Calculated properties

amorphous InGaZnO_x (In/Ga/Zn molar ratio 4/2/3), O atom (of those within 4 Å) whose 1s level changes most at an O vacancy holding one H (charge -1; with two electrons trapped on metals) | LAK ΔSCF on r2SCAN geometries (remark: not checked against measurements; a learned potential made the glass; without the cell's charged background, about 0.2 eV higher per unit of positive charge; most sites may ionize in a larger cell; some sites include a lasting rearrangement of the glass; most sites are probably less stable than at charge +1) | O 1s BE shift vs. the defect-free film's O mean (average of 23 sites) -0.50 eV | lowest of 23 site-resolved oxygen 1s binding-energy shifts, with the oxygen mean in the defect-free film taken as zero -1.75 eV | O 1s core-level binding energy shift relative to the O average in the defect-free film (maximum over 23 sites) 0.60 eV | O 1s core-level shift (CLS) averaged over the 3 sites with 2 In, 1 Ga and 1 Zn as bonded neighbours, referenced to the mean O binding energy in the defect-free film -0.21 eV | average O 1s chemical shift for oxygen bonded to 3 In (5 sites, relative to the mean oxygen binding energy in the defect-free film) -0.96 eV | O 1s core-level shift (CLS) averaged over the 3 sites with 1 In, 1 Ga and 1 Zn as bonded neighbours, referenced to the mean O binding energy in the defect-free film -0.50 eV
N diffusion along the coincidence interface of Ir(111) with N-terminated wurtzite AlN(000-1), lattices matched 4:3 by surface cells, in-plane rotation 30°, AlN lattice strained to fit by 1% and 1% | r2SCAN meta-GGA (remark: this method missed its lab check; an idealized interface) | interstitial N migration energy along [-101] 0.95 eV | interstitial N migration energy along [1-21] 0.95 eV
Ti-doped β-Ga<sub>2</sub>O<sub>3</sub> (C2/m, 1.67% of Ga sites substituted, 6.3×10²⁰ cm⁻³), neutral dopant in a periodic supercell, site coordinated by 6 O, undoped r2SCAN lattice parameters, without SOC | LAK on r2SCAN geometries (remark: not checked against measurements; dopant states pin the Fermi level, so the carrier count is an estimate) | centroid of the second-lowest minority-spin Ti d band in the conduction band, measured from the valence band maximum 6.02 eV | lower edge of the second-lowest minority-spin Ti d band in the conduction band relative to the VBM 5.94 eV | second-lowest minority-spin Ti-d level in the conduction band, top edge vs. VBM 6.10 eV | occupation of the second-lowest Ti-d state within the conduction band (minority-spin channel) 0.0 % | share of the second-lowest minority-spin Ti d level in the conduction band residing on Ti 62 %
zinc-blende GaAs, substitutional Mo on the Ga site (Mo<sub>Ga</sub>), spin-polarized, total moment 1 μB at charge state 0 and 0 μB at charge state -1 | r2SCAN meta-GGA (remark: the spin is unsure; one charge would lose its carrier to a band) | configuration coordinate displacement ΔQ for the 0/-1 transition 1.01 amu^½ Å | ΔR<sub>max</sub> between charge states 0 and -1 0.04 Å
monoclinic HfO<sub>2</sub>, Y–H defect pair (Y<sub>Hf</sub>–H<sub>i</sub>), spin-polarized, total moment 1 μB at charge state +1 and 0 μB at charge state 0 | HSE06 hybrid DFT | configuration coordinate displacement ΔQ for the +1/0 transition 3.35 amu^½ Å | ΔR<sub>max</sub> between charge states +1 and 0 0.16 Å
4H-SiC, substitutional Be on the C site (Be<sub>C</sub>), 4H polytype, charge +1, spin 3/2, on the quasi-cubic site of C, about C3v symmetry, nucleus: C with 4 Si at 1.87 to 1.89 Å, 3.12 Å from the atom with the most spin, mean of 6 alike | HSE06 hybrid DFT (remark: this charge is never the stable one) | ¹³C isotropic hyperfine parameter a<sub>iso</sub> 5.69 MHz | axial component b of the carbon-13 hyperfine tensor (A∥ = a + 2b) 2.41 MHz | atomic spin population (Voronoi partitioning) 0.067 electrons | s-orbital spin population in the atom's PAW sphere 0.004 electrons | atomic p spin population ρ<sub>p</sub> (PAW sphere) 0.038 electrons
O-covered InP(110) at a coverage of 12.2 O atoms/nm², starting from the clean surface, removal of one surface atom as InO(g), cell area 1.47 nm² | RPBE//r2SCAN+rVV10 (remark: not checked against measurements; a rebuilt layer, which a real surface needn't reach; an upper bound) | ΔE<sub>removal</sub> at the most favorable site found, with any ligands drawn from the surface 4.25 eV
amorphous In-Ga-Zn oxide (In:Ga:Zn = 1:3:2), nearest metal to an H on metal at an O vacancy holding one H (charge -1; with two electrons trapped on metals) | HSE06 ΔSCF on r2SCAN geometries (remark: not checked against measurements; a learned potential made the glass; some sites may ionize in a larger cell; some sites include a lasting rearrangement of the glass; most sites are probably less stable than at charge +1) | 1σ spread of the Ga 2p core-level binding-energy shift over 15 sites where that atom is Ga 0.22 eV
reaction Al(hfac)Cl* → Al(hfac)* + Cl* on Al/Cu-terminated η2-CuAl(001) (axes b < c < a), hfac: hexafluoroacetylacetonate | RPBE//rev-vdW-DF2 (remark: this method puts whole depositions too far uphill) | reaction energy at infinite separation of the adsorbed species 0.52 eV
sapphire (Al<sub>2</sub>O<sub>3</sub>), Y–Zn defect pair (Y<sub>Al</sub>–Zn<sub>Al</sub>), charge +2, spin 3/2, about C1 symmetry, nucleus: O with 2 Al at 1.89 to 1.90 Å, 1 Zn at 2.05 Å and 1 Y at 2.12 Å, 2.61 Å from the atom with the most spin | PBEsol on HSE06 geometries (remark: the ground state is unsure; the sign means little, as η is near 1) | quadrupolar coupling constant χ of oxygen-17 3.06 MHz
amorphous Ga-Zn oxide (Ga:Zn = 2:1), O atom (bonded to 3 Ga; 3.28 Å from the defect) at an O vacancy (charge +2; the missing O was bonded to 3 Ga; nearest metals Ga at 2.0 Å, Ga at 2.5 Å, Ga at 3.1 Å, Ga at 3.5 Å and Ga at 3.5 Å) | r2SCAN meta-GGA (remark: such values missed their lab check; a learned potential made the glass) | electric quadrupole coupling constant C_Q of the O-17 nucleus 4.76 MHz | EFG tensor asymmetry 0.80
aqueous cleavage of the Ga-O bond of Ga(OH)2(H2O)-OIn(OH)2(H2O) (a cluster model of an oxide of In, Ga, Zn or Sn, such as IGZO or ITO) by H2O2 (keeping its O-O bond), 3 additional explicit H₂O, etchant at 1 mol L⁻¹, path starting with binding of the new group at the metal center | r2SCAN-D4/SMD//B3LYP-D4 (remark: this method missed its lab check; the metal has fewer neighbors than in many solids, so may react far more easily than its film; the metal may hold too few waters; ωB97M-V's barriers on metals are below measured ones; forms with a further bridge, which can be much lower, were left out) | activation free energy at 25 °C (largest rise from the reactants or any earlier minimum) 38.8 kJ mol⁻¹ | log10(k<sub>Eyring</sub>/s⁻¹) per bond at 25 °C with 1 mol/L etchant 6.0
a-Ga<sub>2</sub>O<sub>3</sub>, reaction Ga-O + H2S → Ga-SH + H-O of one molecule with one Ga-O bond, for one representative 2.01 Å Ga–O bond, attacked Ga coordinated by 6 O, leaving O by 3 Ga, at 107° and 131° to the breaking bond | r2SCAN on r2SCAN+rVV10 geometries (remark: not checked against measurements; a learned potential made the glass; other bonds change too; the search is unsure in glasses with a metal) | energy of the pre-reaction complex relative to the gas-phase molecule and the bare glass 2.88 eV
defect complex of Al_Ga and F near the interface of amorphous HfO<sub>2</sub> on amorphous InGaZnO<sub>4</sub>, d<sub>int</sub> = 2.9 Å (in a-InGaZnO<sub>4</sub>, from interface #1) | HISS (remark: one site in one model; its depth differs with its charge; not checked against measurements) | energy gain on capture of a free F atom (positive if bound), Fermi level at the a-InGaZnO<sub>4</sub> conduction band minimum 4.23 eV
4H-SiC:Mn (P63mc, 1.56% of Si sites, [Mn] = 7.6×10²⁰ cm⁻³), ordered neutral k-site dopants, 4 C neighbors, undoped-host lattice (r2SCAN), site sym. 3m, w/o SOC | HSE06 on r2SCAN geometries (remark: not checked against measurements; another form is close in energy, and other methods may prefer it) | calculated centre of the second-lowest majority-spin Mn d defect level in the gap relative to the valence-band edge 1.48 eV | calculated bottom of the second-lowest majority-spin Mn d level in the gap (above the valence band edge) 1.45 eV | calculated top of the second-lowest majority-spin Mn d level in the gap (above the valence band edge) 1.52 eV | percentage occupation of the second-lowest majority-spin Mn d-derived level in the band gap 20 % | share on Mn of the second-lowest majority-spin Mn d level in the gap 36 %
amorphous In-Ga-Zn oxide (In:Ga:Zn = 1:3:6), Ga atom (bonded to 4 O; 3.59 Å from the defect) at interstitial H (charge -1; as H on metal; nearest metals Zn at 1.7 Å, Ga at 1.9 Å, Zn at 2.1 Å, Ga at 2.4 Å and Zn at 2.9 Å) | r2SCAN meta-GGA (remark: such values missed their lab check; a learned potential made the glass; usually not the lowest form at this charge) | nuclear quadrupole coupling constant C_Q of ⁷¹Ga -9.1 MHz | EFG tensor asymmetry 0.83
gaseous GeH2(C2H4), name: (ethylene)dihydridogermanium | G0W0@ωB97X-D3(BJ)//ωB97X-D3(BJ) | electron binding energy of occupied level 1, numbered downward from the highest with degenerate levels taken together 8.3 eV | electron binding energy of occupied level 2, numbered downward from the highest with degenerate levels taken together 11.1 eV | electron binding energy of occupied level 3, numbered downward from the highest with degenerate levels taken together 11.4 eV | electron binding energy of occupied level 4, numbered downward from the highest with degenerate levels taken together 13.8 eV | electron binding energy of occupied level 5, numbered downward from the highest with degenerate levels taken together 15.4 eV | electron binding energy of occupied level 6, numbered downward from the highest with degenerate levels taken together 16.7 eV
amorphous In-Ga-Zn oxide (In:Ga:Zn = 5:1:6), O atom (bonded to 2 In, 1 Ga and 1 Zn at 1.88 to 2.25 Å), defect-free, quenched sample 6 | r2SCAN with semicore states (remark: such values missed their lab check; a learned potential made the glass; the sign means little, as η is near 1) | electric quadrupole coupling constant C_Q of the O-17 nucleus 1.80 MHz
SiO<sub>2</sub>(101) (α-cristobalite, 4.9 single silanols/nm²), band of the antisymmetric Si-O stretch of O bonded to two Si (one mode per cell) at the reacting site before the step O-SiMe3* + BCl3 → O-BCl2* + SiMe3Cl (earlier: SiMe3(NMe2) binds at O-H and loses NMe2 as HNMe2), simulation cell of 1.6 nm² | rev-vdW-DF2 | avg. bond length (stretching bonds) 1.640 Å
amorphous InGaZnO_x (In/Ga/Zn molar ratio 2/1/2), metal atom (of those within 4 Å) whose 1s level changes most at an O vacancy (charge +2) | HSE06 ΔSCF on r2SCAN geometries (remark: not checked against measurements; a learned potential made the glass; some sites include a lasting rearrangement of the glass) | 1σ spread of the Ga 2p core-level binding-energy shift over 4 sites where that atom is Ga 0.21 eV | 1σ spread of the In 3d core-level binding-energy shift over 15 sites where that atom is In 0.29 eV | 1σ spread of the Zn 2p core-level binding-energy shift over 12 sites where that atom is Zn 0.57 eV
interstitial hydrogen in amorphous indium hafnium zinc oxide (In:Hf:Zn = 3:1:2) | r2SCAN meta-GGA (remark: a learned potential made the glass; not checked against measurements; the RPA puts such levels lower in energy; some of its traps are shallow in r2SCAN, and may ionise in a larger cell) | std. dev. of the charge-state transition level ε(+1/-1) over sites 0.17 eV | std. dev. of ε(+1/-1) across sites, each charge state taken after any hop to lower energy 0.15 eV
SnO2 (P42/mnm) with I on 2.08% of the O sites (1.1×10²¹ cm⁻³), periodic array of neutral dopants, at the undoped r2SCAN lattice, site symmetry m, no spin-orbit coupling | LAK on r2SCAN geometries (remark: not checked against measurements; another form is close in energy, and other methods may prefer it) | dopant scattering strength for electrons 1.50 eV from the band edge at scattering vector 0.65 Å⁻¹, as rms matrix element times cell volume 110 eV Å³
amorphous In-Zn oxide (In:Zn = 2:1), In atom (bonded to 6 O at 2.13 to 2.41 Å), defect-free, quenched sample 7 | LAK on r2SCAN geometries (remark: such values missed their lab check, which had only other elements; a learned potential made the glass) | ¹¹⁵In NMR quadrupolar coupling parameter C_Q 134 MHz
periclase (MgO), Ga–N defect pair (Ga<sub>Mg</sub>–N<sub>O</sub>), lowest formation energy configuration for each q | HSE06 hybrid DFT (remark: the supercell may bias an open shell's anisotropy; not checked against measurements) | lowest eigenvalue of the elastic dipole tensor in charge state +1, with the Fermi level at the VBM (positive for lattice expansion) -0.5 eV | intermediate principal component of the defect elastic dipole in charge state +1, Fermi energy at the valence-band maximum, positive for a defect that expands the host 1.3 eV | largest principal value of the elastic dipole tensor in charge state +1 with the Fermi level at the VBM (positive for lattice expansion) 5.9 eV